Simulation summary

When tetragonal intermetallic SrLa [No. 129] (in the CaLa lattice) is calculated with mBEEF, the density of states within about 0.2 eV of the Fermi energy is 1.006 states/eV per atom. We ran HSE on tetragonal intermetallic Ba₄AuGa [No. 123] (remark: doubtful) and found that its density of states within about 0.2 eV of the Fermi energy is 0.877 states/eV per atom. We ran PBEsol+D3 on orthorhombic Te₂Se [No. 63] (remark: doubtful: it includes the strain energy of another functional's geometry) and found that its energy per atom referenced to the R3m structure is 44.40 meV per atom. We ran r²SCAN on TaPd [P4/nmm] and found that its density of states within about 0.4 eV of the Fermi energy is 0.569 states/eV per atom.